formula, symmetry, functional, atomic volume [Å³ per atom]
ordered Sr0.5Ca0.5O2, "C2, monoclinic", AM05, 13.8